At the rev-vdW-DF2 level, the Nb_5 cluster on α-cristobalite SiO₂(101) (2.4 OSiMe3/nm², 2.4 OH/nm²) (putative global minimum, unreacted with the surface) (remark: the same calculation in r2SCAN+rVV10 missed its lab check; may include a change of the surface itself; an atom lies within the surface; rests on an intact structure that is metastable against reacting with the surface; the program warned about an electronic state) shows an average energy per atom needed to remove all atoms of the cluster from the surface to vacuum as free atoms of 4.51 eV.